DFT results

Q: What does r2SCAN give for Cu<sub>4</sub>Cd<sub>3</sub>O<sub>7</sub> (space group Imm2, No. 44)?
A: The net spin moment is 0.05 Bohr magnetons per atom.

Task: estimate the PBE result for NiCoF<sub>4</sub> (space group Cmmm, No. 65) ((001) biaxial strain, ε = +3.6%).
Answer: net spin moment 0.17 Bohr magnetons per atom